Computed values

Within r²SCAN, hcp Ru (P63/mmc) (+1% biaxial strain in the (0001) plane, other dimensions held) is found to have a density of states within about 0.2 eV of the Fermi level of 0.749 states/eV per atom and a mean Fermi velocity of 7.110 10⁵ m/s.
Within PBE+rVV10L, PbCd2S3 (Cmmm) is found to have a density of states within about 0.2 eV of the Fermi level of 0.103 states/eV per atom.
Within PBE, PdPb2 (I4/mcm) (at 2 GPa) is found to have a density of states within about 0.2 eV of the Fermi level of 0.476 states/eV per atom.
BiNbTe4 (P-6m2) was studied in PBEsol, where its density of states within about 0.2 eV of the Fermi level equals 0.858 states/eV per atom.
WNbSe4 (P-6m2) (ε_biax = +3.6% in the (0001) plane, all other strains zero) was studied in rev-vdW-DF2, where its density of states within about 0.2 eV of the Fermi level equals 0.511 states/eV per atom, its energy relative to the unstrained cell equals 33.60 meV/atom and its mean in-plane stress, positive in tension equals 6.400 GPa.
TaSi3C2Ge2 (P3m1) was studied in r²SCAN+rVV10, where its density of states within about 0.2 eV of the Fermi level equals 0.342 states/eV per atom.
MnCrB8 (C2/m) was studied in PBEsol, where its density of states within about 0.2 eV of the Fermi level equals 0.190 states/eV per atom, its spin polarisation near the Fermi level equals 32.45 % and its largest spin moment on one atom equals 0.523 μB.
InZn3 (Pm-3m) was studied in PBEsol, where its density of states within about 0.2 eV of the Fermi level equals 0.299 states/eV per atom and its mean Fermi velocity equals 15.59 10⁵ m/s.
Within LDA, Nb2CSi (R-3m) is found to have a density of states within about 0.2 eV of the Fermi level of 0.654 states/eV per atom and a mean Fermi velocity of 4.770 10⁵ m/s.
Within LDA (VWN), Ba (Im-3m) is found to have a density of states within about 0.2 eV of the Fermi level of 1.232 states/eV per atom and a mean Fermi velocity of 3.926 10⁵ m/s.
TiYGe (P4/nmm) (-2.4% (001) biaxial strain) was studied in LDA, where its density of states within about 0.2 eV of the Fermi level equals 1.112 states/eV per atom.
V2SnCGe2 (I-4m2) was studied in AM05, where its density of states within about 0.2 eV of the Fermi level equals 0.647 states/eV per atom.
Zr2SSeTe2 (P3m1) was studied in optB88-vdW, where its density of states within about 0.2 eV of the Fermi level equals 0.175 states/eV per atom.
GaBeCo2 (Fm-3m) was studied in LDA (remark: doubtful), where its density of states within about 0.2 eV of the Fermi level equals 0.502 states/eV per atom.
Au2ZnSnO4 (P-3m1) was studied in WC, where its density of states within about 0.2 eV of the Fermi level equals 0.662 states/eV per atom.
Ni3Fe5 (Cmmm) (-2.4% (100) biaxial strain) was studied in optB88-vdW, where its density of states within about 0.2 eV of the Fermi level equals 1.098 states/eV per atom, its spin polarisation near the Fermi level equals 29.14 % and its largest spin moment on one atom equals 1.995 μB.
CoSe (P63/mmc) (at 2 GPa) was studied in LDA, where its density of states within about 0.2 eV of the Fermi level equals 0.891 states/eV per atom and its mean Fermi velocity equals 3.295 10⁵ m/s.
CoFeMn (P3m1) (+2.4% uniaxial strain parallel to [11-20]) was studied in LDA, where its density of states within about 0.2 eV of the Fermi level equals 1.485 states/eV per atom, its mean Fermi velocity equals 2.795 10⁵ m/s and its largest spin moment on one atom equals 0.000 μB.
A two-dimensional (2D) nanosheet of WTaSe4 (+1.5% in-plane biaxial strain) was studied in PBEsol, where its density of states within about 0.2 eV of the Fermi level equals 0.511 states/eV per atom, its energy relative to the unstrained cell equals 5.508 meV/atom and its mean in-plane stress, positive in tension equals 1.929 N/m.
Within r²SCAN, SiTi (I-4m2) (same cell size and shape as SiSn) is found to have a density of states within about 0.2 eV of the Fermi level of 0.400 states/eV per atom and a mean Fermi velocity of 3.132 10⁵ m/s.
Within r²SCAN, AgCuAl2 (P4mm) (+3% uniaxial strain along [100]) is found to have a density of states within about 0.2 eV of the Fermi level of 0.339 states/eV per atom.
TaTiN2 (P4/mmm) (ε_biax = +3% in the (001) plane, all other strains zero) was studied in PBEsol, where its density of states within about 0.2 eV of the Fermi level equals 0.475 states/eV per atom, its energy relative to the unstrained cell equals 41.78 meV/atom and its mean in-plane stress, positive in tension equals 21.09 GPa.
WNbSe2Te2 (P-6m2) was studied in LDA, where its density of states within about 0.2 eV of the Fermi level equals 0.574 states/eV per atom.
Hf2NbN3 (P-3m1) (on the lattice of Hf2ZrN3) was studied in r²SCAN+rVV10, where its density of states within about 0.2 eV of the Fermi level equals 0.326 states/eV per atom.